Computed values

formula & system & method & remark & result \\
\hline
a free-standing (011) film of 6 cation layers cut from polar orthorhombic (Pca21) HfO2 & polar axis c, with 1 × (OH⁻ added on the positive face and H⁺ added on the negative face) per 37 Å² cell & one-shot HSE06 on r2SCAN+rVV10 orbitals and geometries & not checked against measurements; sensitive to the arrangement of H; the k-mesh can miss a band edge & ionization potential of the positively poled surface 7.71 eV; IE of the P⁻ face 6.52 eV; depth of the conduction band minimum below the vacuum level of the positive polar face 2.41 eV; electron affinity (EA) on the face with negative polarisation charge 1.22 eV; computed VBM–CBM gap (counting any surface states) 5.30 eV \\
nonpolar o-phase (Pbcn) Hf$_{0.5}$Zr$_{0.5}$O$_2$ (100) film with 6 layers of metal ions and vacuum on both sides & clean film at a biaxial strain of -3%, Hf planes alternating with Zr planes, indexed to a 4.9 × 5.7 × 5.2 Å bulk cell & HSE06 on r2SCAN+rVV10 geometries & not checked against measurements; the film left that phase as it relaxed, and what it became depends on the search; the k-mesh can miss a band edge & ionization energy averaged over both surfaces 8.38 eV; E$_{vac}$ − E$_{CBM}$ averaged over both faces 3.32 eV; computed VBM–CBM gap (counting any surface states) 5.07 eV \\
a free-standing (101) film of 5 cation layers cut from tetragonal (P42/nmc) ZrO2 & indexed on a 3.6 × 3.6 × 5.2 Å cell, with 2 × (O replaced by 2 F) on each face per 45 Å² cell & r2SCAN+rVV10 & the same calculation in HSE06 missed its lab check; the k-mesh can miss a band edge & ionisation energy from the bulk band edge (mean of both faces) 9.10 eV \\
a free-standing (100) film of 6 cation layers cut from polar orthorhombic (Pca21) Hf0.5Zr0.5O2 & polar axis c, Hf and Zr in alternate planes, 1×2 cell, bare, doped with 1 Ti for Hf per 51 Å² cell, dopants in the second cation layer at the face with the lower vacuum level before doping & one-shot HSE06 on r2SCAN+rVV10 orbitals and geometries & not checked against measurements; the k-mesh can miss a band edge & ionisation energy (face with the higher vacuum level before doping) 8.36 eV; ionisation energy (face with the lower vacuum level before doping) 8.20 eV; electron affinity (face with the higher vacuum level before doping) 3.44 eV; electron affinity (face with the lower vacuum level before doping) 3.29 eV; computed VBM–CBM gap (counting any surface states) 4.91 eV \\
free-standing rock-salt (Fm-3m) GaN(100) slab with 5 cation layers & clean surface & r2SCAN+rVV10 & the same calculation in HSE06 missed its lab check; the k-mesh can miss a band edge & ionisation energy from the bulk band edge (mean of both faces) 4.88 eV \\
free-standing (10-11) film of 4 cation layers cut from hexagonal (P-3m1) La2O3 & hkl relative to a 3.9 Å × 3.9 Å × 6.1 Å cell, unpassivated & r2SCAN+rVV10 & not checked against measurements; the k-mesh can miss a band edge & ionization energy averaged over both surfaces 2.40 eV; E$_{vac}$ − E$_{CBM}$ averaged over both faces 0.82 eV; computed VBM–CBM gap (counting any surface states) 1.56 eV \\
a free-standing (001) film of 5 cation layers cut from anatase (I41/amd) TiO2 & bare & one-shot HSE06 on r2SCAN+rVV10 orbitals and geometries & not checked against measurements; the k-mesh can miss a band edge & ionization energy averaged over both surfaces 7.47 eV \\
free-standing β-Ga$_2$O$_3$ (010) slab (C2/m phase) with 5 cation layers & hkl relative to a 12.2 Å × 3.0 Å × 5.8 Å cell, unpassivated & r2SCAN+rVV10 & not checked against measurements; it may have no barrier to the lower form; only metastable; the k-mesh can miss a band edge & ionisation energy I measured to the upper of the slab's two vacuum levels 7.12 eV; ionisation energy I measured to the lower of the slab's two vacuum levels 6.36 eV; higher-vacuum-level-side electron affinity 5.30 eV; electron affinity relative to the lower of the film's two vacuum levels 4.53 eV; computed VBM–CBM gap (counting any surface states) 1.83 eV \\